SrNiTeO6 (#149), neutral argon in an interstitial position, 27-atom host supercell, chemical potentials taken from the elemental phases by r2SCAN+rVV10 => ΔEf 3.77 eV
V2W3CN4 (P3m1), neutral N vacancy (site 4 of 4), 40-atom cell, from the pure elements by r2SCAN => ΔEf 1.67 eV
Ca2Pd7GaP3 (#119), neutral palladium vacancy defect (site 3 of 4), 26-atom host supercell, chemical potentials taken from the elemental phases by r2SCAN => ΔEf 1.27 eV
AuNi5Te8 (#119), neutral tellurium vacancy defect (next to 4 Ni), 28-atom host supercell, chemical potentials taken from the elemental phases by PBEsol => ΔEf 1.94 eV
V2CdBr6, neutral bromine vacancy defect (next to 3 V) in a sheet, 27-atom host supercell, chemical potentials taken from the elemental phases by MACE-MPA-0 (machine-learned potential) (remark: not the ground state) => ΔEf 3.40 eV
GeSi11 (R3), neutral Si-on-Ge antisite, 48-atom cell, Si-rich by PBEsol => ΔEf 0.11 eV
RbAg3Br6 (P1), neutral Ag vacancy (site 1 of 3), 30-atom cell, from the pure elements by r2SCAN => ΔEf 1.63 eV
Mg14AgIn (#123), neutral magnesium vacancy defect (site 4 of 5), 32-atom host supercell, chemical potentials taken from the elemental phases by PET-OMat-S (machine-learned potential) => ΔEf 0.79 eV
Mo4SSe5Te2 (#156), neutral molybdenum vacancy defect (site 3 of 4), 36-atom host supercell, chemical potentials taken from the elemental phases by MACE-MPA-0+D3(BJ) (machine-learned potential) => ΔEf 3.74 eV
K2P3 (#70), neutral potassium vacancy defect (8-fold site), 40-site supercell, μ_P at the P-rich limit by r2SCAN+D3(BJ) => ΔEf 0.93 eV
Au3Ag2In3 (C2/m), neutral Ag interstitial, 24-atom cell, from the pure elements by PBEsol (remark: doubtful: the cell, or its vacuum, may be too small for this result) => ΔEf 1.05 eV
LaPt3Sb (#107), neutral antimony self-interstitial, 25-atom host supercell, chemical potentials taken from the elemental phases by PBEsol (remark: doubtful: the cell, or its vacuum, may be too small for this result) => ΔEf 1.33 eV
YSc3Al4N8 (#8), neutral oxygen in an interstitial position, 48-atom host supercell, chemical potentials taken from the elemental phases by LDA (remark: doubtful: it includes the strain energy of another functional's geometry) => ΔEf -1.52 eV
LuLaO2 (R-3m), neutral H interstitial, 28-atom cell, from the pure elements by r2SCAN+D3(BJ)-ATM => ΔEf 0.00 eV
ordered GaP0.75As0.25 (#9), neutral gallium on the phosphorus site (site 1 of 3), 32-atom host supercell, chemical potentials taken from the elemental phases by PBEsol (remark: doubtful) => ΔEf 1.95 eV
YHBr2 (#160), neutral hydrogen self-interstitial, 28-atom host supercell, chemical potentials taken from the elemental phases by LDA (remark: doubtful: it includes the strain energy of another functional's geometry) => ΔEf 2.35 eV